* clean Si(111)-2×2 with adatoms, band of the symmetric Si-H stretch of SiH3 bonded to Si (one mode per cell) at the reacting site after the step SiH4(g) → SiH3* + H* (at an adatom and the nearest rest atom (bare Si and bare Si)), A$_{cell}$ = 1.5 nm²: PBEsol (remark: the product may have lower forms) harmonic vibrational wavenumber ν̃ 2119 cm-1
* alpha-quartz silica, H at an interstitial site neighboring a substitutional P impurity at the Si site (H$_\text{i}$–P$_\text{Si}$), charge 0, C1 symmetry, local vibrational mode: the 2nd highest of 6, a bend or wag of H across its bond to P: r²SCAN ω$_{harm}$ 1438 cm-1, harmonic vibrational frequency with ¹⁸O substituted for ¹⁶O at an O site 1.60 Å from the defect P atom 1434 cm-1
* β-Si$_3$N$_4$(0001) covered with NH$_2$ (6.0 nm⁻²) and NH (6.0 nm⁻²), band of the symmetric N-H stretch of hydrogen-bonded NH2 bonded to Si (the higher in wavenumber of 2 such; 2 modes per cell) at the reacting site after the step N-MoF5* + NH3 → N-MoF4(NH2)* + HF (earlier: MoF6 binds at N-H and loses F as HF; one surface proton had also moved), A$_{cell}$ = 1.5 nm²: r2SCAN+rVV10 (remark: such values missed their lab check in r2SCAN+rVV10; the product may have lower forms) intensity-weighted average harmonic wavenumber 3524 cm-1, ν̃_harm with H replaced by ²H 2552 cm-1